Simulation summary

formula; space group; functional; remark; bulk modulus B [GPa]; experiment
Hg2Zn3S3Te2; R3m, no. 160; GGA-PBEsol; -; 56; -
Ta3Ag2Au; C2/m; HSE; -; 182; -
diindium pentatelluride; I4/m, no. 87; PET-OMAD-S (machine-learned potential); -; 22; -
Mo3Ge4Si2; C222, no. 21; GGA-PBEsol; -; 193; -
Zr4In3; P6/mmm, no. 191; MACE-MPA-0 (machine-learned potential); -; 90; -
aluminum phosphide; Cmc21, no. 36; GGA-PBEsol; -; 87; AlP (F-43m): bulk modulus = 95 GPa
SrMn2Sn2; I4/mmm, no. 139; HSE; doubtful: the cell is unstable against strain in DFT; 48; -
Sr2Cu2MgO2S2; I4/mmm, no. 139; MACE-MPA-0 (machine-learned potential); -; 76; -
CsKRb2Li4Te4; I4mm, no. 107; GGA-PBEsol; -; 19; -
Cd2SnSiBi4; I-4, no. 82; DFT-LDA; -; 43; -
CsKNaAu3Bi2; R3m; GGA-PBEsol; -; 21; -
W3Zn2CdIn6; Fmmm; GGA-PBEsol; -; 132; -